Task: estimate the SOGGA result for GeNbTi [P4/nmm] (remark: doubtful).
Answer: c-axis Drude plasma frequency 2.913 eV and product of resistivity and electron mean free path along the c direction 25.04 10⁻¹⁶ Ω m²